{"compound": "zinc-blende InN", "system": "-0.8% isotropic strain within the (001) plane", "method": "PBE", "E_strain [meV/atom]": 0.846, "avg. in-plane stress (+ = tension) [GPa]": -1.047}
{"compound": "trigonal InGaSb2", "space_group": "P3m1", "system": "+2% isotropic strain within the (0001) plane", "method": "r2SCAN", "E_strain [meV/atom]": 7.253, "avg. in-plane stress (+ = tension) [GPa]": 2.005}
{"compound": "monoclinic Se2S", "space_group": "C2", "system": "-2% isotropic strain within the (001) plane", "method": "r2SCAN+rVV10", "E_strain [meV/atom]": 1.695, "avg. in-plane stress (+ = tension) [GPa]": -0.441}
{"compound": "monoclinic Co3Ni2Si10", "space_group": "C2/m", "system": "uniaxial [010] strain of +1%", "method": "MACE-MPA-0 (machine-learned potential)", "E_strain [meV/atom]": 0.768, "uniaxial stress (tension positive) [GPa]": 1.897}
{"compound": "cubic Mg3ZnO4", "space_group": "Pm-3m", "system": "biaxially strained by +1.6% in the (001) plane, cell otherwise fixed", "method": "rigid-ion Morse (force field)", "E_strain [meV/atom]": 5.752, "avg. in-plane stress (+ = tension) [GPa]": 5.800}
{"compound": "C11b WSi2", "system": "uniaxial [100] strain of -1%", "method": "MACE-MPA-0 (machine-learned potential)", "E_strain [meV/atom]": 1.863, "uniaxial stress (tension positive) [GPa]": -4.390}
{"compound": "trigonal Bi3Te2Se", "space_group": "P3m1", "system": "ε = -4.5% along [1-100], all other strain components zero", "method": "LDA", "E_strain [meV/atom]": 19.36, "uniaxial stress (tension positive) [GPa]": -4.615}
{"compound": "rhombohedral In3GaO6", "space_group": "R3", "system": "uniaxial [0001] strain of +1.2%", "method": "PET-MAD-S 1.6 (machine-learned potential)", "E_strain [meV/atom]": 1.032, "uniaxial stress (tension positive) [GPa]": 2.311}
{"compound": "hexagonal Sc2In", "space_group": "P63/mmc", "system": "+1% isotropic strain within the (11-20) plane", "method": "MACE-MPA-0 (machine-learned potential)", "E_strain [meV/atom]": 1.749, "avg. in-plane stress (+ = tension) [GPa]": 1.178}
{"compound": "orthorhombic Cs2PbO3", "space_group": "Cmc21", "system": "uniaxial [001] strain of +1%", "method": "PET-MAD-S 1.6 (machine-learned potential)", "E_strain [meV/atom]": 0.566, "uniaxial stress (tension positive) [GPa]": 0.806}
{"compound": "trigonal C2Si", "space_group": "P3m1", "system": "-2.4% isotropic strain within the (0001) plane", "method": "CHGNet 0.3.0 (machine-learned potential)", "E_strain [meV/atom]": 14.15, "avg. in-plane stress (+ = tension) [GPa]": -12.03}
{"compound": "cubic SrTiO3", "system": "uniaxial [001] strain of +2%", "method": "PBE", "E_strain [meV/atom]": 3.618, "uniaxial stress (tension positive) [GPa]": 4.850}
{"compound": "YGa3O6", "space_group": "R3", "system": "-2% biaxial strain in the (0001) plane", "method": "r2SCAN+D3(BJ)-ATM", "E_strain [meV/atom]": 11.63, "avg. in-plane stress (+ = tension) [GPa]": -9.017}
{"compound": "FeSi-type RuSi", "system": "-1.5% isotropic strain within the (001) plane", "method": "r2SCAN", "E_strain [meV/atom]": 5.977, "avg. in-plane stress (+ = tension) [GPa]": -5.006}
{"compound": "cubic CoFe2O4", "space_group": "Fd-3m", "system": "biaxially strained by +1.5% in the (001) plane, cell otherwise fixed", "method": "rigid-ion Morse (force field)", "E_strain [meV/atom]": 5.426, "avg. in-plane stress (+ = tension) [GPa]": 5.433}
{"compound": "rhombohedral CoNiSi4", "space_group": "R-3m", "system": "uniaxial [11-20] strain of +1.5%", "method": "GFN1-xTB (tight binding)", "E_strain [meV/atom]": 0.957, "uniaxial stress (tension positive) [GPa]": 1.414}
{"compound": "In6PAs4Sb", "space_group": "Pm", "system": "+1% biaxial strain in the (001) plane", "method": "PBE", "E_strain [meV/atom]": 1.861, "avg. in-plane stress (+ = tension) [GPa]": 0.979}
{"compound": "monoclinic HfPtSe4", "space_group": "P2/m", "system": "-3.6% isotropic strain within the (100) plane", "method": "PET-MAD-S 1.6+D3(BJ) (machine-learned potential)", "E_strain [meV/atom]": 20.41, "avg. in-plane stress (+ = tension) [GPa]": -4.180}
{"compound": "orthorhombic ZrGeO4", "space_group": "Cmmm", "system": "uniaxial [100] strain of +2%", "method": "PBEsol", "E_strain [meV/atom]": 4.249, "uniaxial stress (tension positive) [GPa]": 6.407}
{"compound": "rhombohedral GaAlSb2", "space_group": "R3m", "system": "-1% isotropic strain within the (0001) plane", "method": "PET-MAD-S 1.6 (machine-learned potential)", "E_strain [meV/atom]": 1.925, "avg. in-plane stress (+ = tension) [GPa]": -1.093}
{"compound": "GeSi2N4", "space_group": "Pm", "system": "-2.4% biaxial strain in the (100) plane, other dimensions held", "method": "PET-OMat-S+D3(BJ) (machine-learned potential)", "E_strain [meV/atom]": 21.17, "avg. in-plane stress (+ = tension) [GPa]": -13.30}
{"compound": "orthorhombic Pd5IrGeSi2", "space_group": "Amm2", "system": "biaxially strained by +3% in the (010) plane, cell otherwise fixed", "method": "PET-OMAD-S (machine-learned potential)", "E_strain [meV/atom]": 27.35, "avg. in-plane stress (+ = tension) [GPa]": 9.408}
{"compound": "HfTi2V2N5", "space_group": "R-3m", "system": "-0.8% uniaxial strain along [0001]", "method": "GFN1-xTB (tight binding)", "remark": "doubtful: it relaxed to a cell whose proportions differ from the given one's by over 8%", "E_strain [meV/atom]": 0.209, "uniaxial stress (tension positive) [GPa]": -2.411}
{"compound": "RbLuSe2", "space_group": "R-3m", "system": "+3% uniaxial strain along [0001], other dimensions held", "method": "SevenNet-0+D3(BJ) (machine-learned potential)", "E_strain [meV/atom]": 5.898, "uniaxial stress (tension positive) [GPa]": 2.098}
{"compound": "Ge5Si3", "space_group": "Cm", "system": "+4.5% uniaxial strain along [100], other dimensions held", "method": "PET-MAD-S 1.6 (machine-learned potential)", "E_strain [meV/atom]": 18.56, "uniaxial stress (tension positive) [GPa]": 5.947}
{"compound": "trigonal Mg3Se2Te", "space_group": "P3m1", "system": "biaxially strained by +1.5% in the (0001) plane, cell otherwise fixed", "method": "PBEsol", "E_strain [meV/atom]": 3.446, "avg. in-plane stress (+ = tension) [GPa]": 1.396}
{"compound": "monoclinic In2Ga2NAs3", "space_group": "Pm", "system": "+1% isotropic strain within the (100) plane", "method": "LDA", "E_strain [meV/atom]": 2.001, "avg. in-plane stress (+ = tension) [GPa]": 1.479}
{"compound": "orthorhombic WMoGeSi3", "space_group": "Amm2", "system": "uniaxial [100] strain of +2%", "method": "MACE-MPA-0 (machine-learned potential)", "E_strain [meV/atom]": 8.319, "uniaxial stress (tension positive) [GPa]": 9.411}
{"compound": "rosiaite-type CaSb2O6", "system": "ε = +2.25% along [1-100], all other strain components zero", "method": "SevenNet-0 (machine-learned potential)", "E_strain [meV/atom]": 4.655, "uniaxial stress (tension positive) [GPa]": 4.723}
{"compound": "orthorhombic In5P2Sb3", "space_group": "Imm2", "system": "uniaxial [010] strain of +1%", "method": "PBEsol", "E_strain [meV/atom]": 0.625, "uniaxial stress (tension positive) [GPa]": 0.662}
{"compound": "rhombohedral HgIn", "space_group": "R-3m", "system": "-1.2% isotropic strain within the (0001) plane", "method": "PBEsol", "remark": "doubtful", "E_strain [meV/atom]": 1.290}
{"compound": "trigonal Ga3P2Sb", "space_group": "P3m1", "system": "biaxially strained by -3% in the (0001) plane, cell otherwise fixed", "method": "PET-OMAD-S (machine-learned potential)", "E_strain [meV/atom]": 21.89, "avg. in-plane stress (+ = tension) [GPa]": -5.470}